Simulation summary

PET-MAD-S 1.6 (machine-learned potential) run on Ta2CAl [R-3m] (remark: without LO-TO splitting) finished: top zone-centre optical mode = 640 1/cm